## monoclinic indium aluminum nitride InAl2N3 (Cm, No. 8), silicon at the indium position (site 1 of 2), 16.7% Si doping
DFT (PBEsol) results
theoretical widest gap near the Fermi level: 2.139 eV
theoretical gap between filled and empty levels: 0.000 eV